Calculated properties

Calculations on a germanium-on-arsenic substitution in As3CS3Sc8 (space group R-3m) (1/6 substitution) with DFT-HSE06 yield a near-Fermi-level density of states (DOS, window half-width ≈ 0.4 eV) of 0.416 states/eV per atom. Calculations on a neutral molybdenum vacancy (next to 6 Mo and 2 V) in Mo8V (space group I4/mmm) (27-atom host supercell) with DFT-HSE06 yield a near-Fermi-level density of states (DOS, window half-width ≈ 0.4 eV) of 0.557 states/eV per atom. With optB88-vdW, we obtain for Au7Pt (space group Fm-3m) a near-Fermi-level density of states (DOS, window half-width ≈ 0.4 eV) of 0.290 states/eV per atom. With vdW-DF, we obtain for AlB2Ni2 (space group P2/m) a near-Fermi-level density of states (DOS, window half-width ≈ 0.4 eV) of 0.266 states/eV per atom. Calculations on neutral antisite copper on the cobalt sublattice in CoCu4Ni3 (space group Cmm2) (32-atom host supercell) with DFT-PBEsol yield a near-Fermi-level density of states (DOS, window half-width ≈ 0.4 eV) of 1.041 states/eV per atom, a spin polarization around the Fermi energy of -42.69 %, a total spin moment per cell of 8.152 μB and a maximum site-projected spin moment of 1.619 μB. With DFT-PBEsol, we obtain for a neutral arsenic vacancy in AsGa2N (space group R3m) (28-atom host supercell) (remark: doubtful) a near-Fermi-level density of states (DOS, window half-width ≈ 0.4 eV) of 0.110 states/eV per atom. Calculations on L12 MnNi3 with DFT-PBEsol yield a near-Fermi-level density of states (DOS, window half-width ≈ 0.4 eV) of 1.114 states/eV per atom, a spin polarization around the Fermi energy of 18.78 % and a maximum site-projected spin moment of 3.050 μB. When MnNi3 (Pm-3m) is measured, the ordered moment is 3.18 μB (Cu3Au type, ordered, for Mn, 298 K, neutron diffraction). Calculations on TaW3Mo (space group Fmm2) with SOGGA yield a near-Fermi-level density of states (DOS, window half-width ≈ 0.4 eV) of 0.461 states/eV per atom. With MS1, we obtain for a neutral tellurium vacancy (next to 4 Ga and 2 In) in GaIn2SeTe2 (space group I4mm) (30-atom host supercell) a near-Fermi-level density of states (DOS, window half-width ≈ 0.4 eV) of 0.315 states/eV per atom. Calculations on a neutral Si vacancy (3-fold site) in Sc3Si5 (space group P1) (32-atom cell) with DFT-PBEsol yield a near-Fermi-level density of states (DOS, window half-width ≈ 0.4 eV) of 0.398 states/eV per atom. With r2SCAN+rVV10+SOC, we obtain for neutral antisite niobium on the tantalum sublattice in CN5Nb4Ta2 (space group P-6m2) (48-atom host supercell) a near-Fermi-level density of states (DOS, window half-width ≈ 0.4 eV) of 0.280 states/eV per atom. Calculations on an iridium-on-cobalt substitution in Co3Rh (space group P63/mmc) (1/18 substitution) with DFT-HSE06 yield a near-Fermi-level density of states (DOS, window half-width ≈ 0.4 eV) of 0.410 states/eV per atom, a spin polarization around the Fermi energy of -41.52 %, a total spin moment per cell of 40.37 μB and a maximum site-projected spin moment of 2.226 μB. With BEEF-vdW, we obtain for a neutral silver vacancy (next to 2 Ag, 6 Ca and 1 Sr) in Ag2CaSr (space group Pmma) (32-atom host supercell) a near-Fermi-level density of states (DOS, window half-width ≈ 0.4 eV) of 0.602 states/eV per atom. With DFT-PBEsol, we obtain for HfNiPtZn (space group F-43m) a near-Fermi-level density of states (DOS, window half-width ≈ 0.4 eV) of 0.586 states/eV per atom. Calculations on CN2Nb6 (space group P312) with DFT-PBEsol yield a near-Fermi-level density of states (DOS, window half-width ≈ 0.4 eV) of 0.365 states/eV per atom. With DFT-HSE06, we obtain for a neutral zinc interstitial in BaCuZn2 (space group R-3m) (32-atom host supercell) a near-Fermi-level density of states (DOS, window half-width ≈ 0.4 eV) of 0.468 states/eV per atom.